First-principles data

Task: estimate the r2SCAN+rVV10 result for the reaction SiH2(NHtBu)2 → SiH2(NHtBu)* + NHtBu* (dissociative adsorption) on bare α-Al2O3(0001) (in-plane supercell area of 1.37 nm²) (remark: this method missed its lab check on barriers).
Answer: intrinsic activation energy (adsorbed state to transition state) 0.72 eV and E(TS) − E(separated reactants) -2.51 eV

Task: estimate the RPBE//r2SCAN+rVV10 result for the reaction GeH4(g) + H* → GeH3* + H2(g) (exchange with a surface group; the molecule's Ge atom gives one of its own H atoms to the leaving group, and takes the surface's) at a surface Ge atom on H/Ge(111) (A = 1.25 nm² per surface cell) (remark: not checked against measurements).
Answer: ΔE‡ (from the adsorbed state) 2.01 eV, apparent barrier referenced to separated reactants 2.08 eV, barrier for the back reaction of the adsorbed products 2.27 eV and overall reaction barrier, maximum energy rise from any state to a subsequent state, including product desorption 2.08 eV

Task: estimate the r2SCAN+rVV10 result for the reaction O-P(NMe2)2* + H2O → O-P(NMe2)(OH)* + HNMe2 (co-reactant's ligand exchange; following O-H* + P(NMe2)3 → O-P(NMe2)2* + HNMe2; the grafted P is bonded to one O of the surface) on low-cristobalite SiO2(101) carrying 4.9 single (Q³) SiOH groups per 100 Å² (in-plane supercell area of 1.63 nm²) (remark: this method missed its lab check on barriers; a higher saddle may lie on the way; a lower path may exist).
Answer: intrinsic activation energy (adsorbed state to transition state) 1.63 eV, E(TS) − E(separated reactants) 0.82 eV and transition-state energy relative to the adsorbed products 1.67 eV

Q: What does rev-vdW-DF2//r2SCAN+rVV10 give for the reaction O-H* + O-SiH3* → (O)2SiH2* + H2 (later ligand exchange; following O-H* + SiH3(NiPr2) → O-SiH3* + HNiPr2; the grafted Si is bonded to two O of the surface) on (-111) surface of monoclinic HfO2, hydroxylated with 2.3 terminal and 2.3 bridging OH per nm² (in-plane supercell area of 1.31 nm²) (remark: r2SCAN+rVV10 missed its lab check on barriers; a higher saddle may lie on the way; the saddle covers only a later part of the step)?
A: The energy barrier is 0.23 eV.